DFT results

Nd2AuZnSi2 (space group P-6m2); SevenNet-0 (machine-learned potential); energy of formation -0.74 eV per atom
monoclinic CrLi₂OF₅ (space group No. 8); HSE06; volume 11.4 Å³ per atom
Zr2Al (space group Amm2); HISS; density of states within about 0.4 eV of the Fermi level 0.461 states/eV per atom
tetragonal SnGaKS₄ (space group No. 82), under biaxial strain of +1.5% in the (001) plane, other dimensions fixed; r2SCAN; mean distance to the nearest neighbour 2.438 Å; shortest distance from K to its first shell of neighbours 3.158 Å; longest distance from K to its first shell of neighbours 3.158 Å
K2CuIrH6 (space group P-3m1); MACE-MPA-0+D3(BJ) (machine-learned potential) (remark: without LO-TO splitting); top optical phonon 1901 cm⁻¹
monoclinic NbYO₄ (space group No. 13); PBEsol (remark: without LO-TO splitting); top optical phonon 793 cm⁻¹ [experiment: NbYO4 (M fergusonite (monoclinic), C2/c): highest zone-centre phonon 815 cm⁻¹ (powder, Raman-active modes only, Raman spectroscopy)]
Y2H2SeS3 (space group Pm), +1.5% uniaxial strain along [010]; rVV10; lowest optical phonon at the zone centre (negative if imaginary) 60.29 cm⁻¹
In5P2As2Sb (space group Cm), +1.6% uniaxial strain along [100], other dimensions held; PBEsol (remark: without LO-TO splitting); top optical phonon 303 cm⁻¹
orthorhombic Ga₃NP₂ (space group No. 44), +1.6% biaxial strain parallel to (001); HSE06; calculated band gap 1.23 eV
Pt2CdGa (space group P4/mmm); r2SCAN; resistivity times mean free path, ρλ (in the basal plane) 14.38 10⁻¹⁶ Ω m²; resistivity times mean free path, ρλ (along c) 10.86 10⁻¹⁶ Ω m²
tetragonal TaGe₂ (space group No. 139); r2SCAN; density of states within about 0.2 eV of the Fermi level 0.258 states/eV per atom; mean Fermi velocity 8.467 10⁵ m/s; Drude plasma energy (mean over directions) 5.828 eV; Drude plasma energy (in the basal plane) 6.269 eV; Drude plasma energy (along c) 4.824 eV; resistivity times mean free path, ρλ (mean over directions) 13.82 10⁻¹⁶ Ω m²
LaCuIn3 (space group Fmm2); WC; calculated band gap 0.00 eV
LiFeO2 (space group C2/m); r2SCAN; largest spin moment on one atom 4.056 μB [experiment: LiFeO2 (tetragonal, I41/amd): ordered moment 4.5 μB (for Fe, 77 K)]
trigonal Zn₂CdSe₃ (space group No. 156), under 3 GPa pressure; PBEsol; calculated smallest direct gap 0.842 eV
tetragonal Ag₂BeSiTe₄ (space group No. 82); PET-OMat-S (machine-learned potential); lowest optical phonon at the zone centre (negative if imaginary) 30.63 cm⁻¹; mean lattice thermal conductivity at 300 K 1.423 W/(m K); lattice thermal conductivity across the c axis at 300 K 1.473 W/(m K); lattice thermal conductivity along the c axis at 300 K 1.323 W/(m K); mean lattice thermal conductivity at 300 K with a single isotope of each element 1.432 W/(m K)
tetragonal Al₃AgSc₄ (space group No. 139); PBEsol; bulk modulus 84 GPa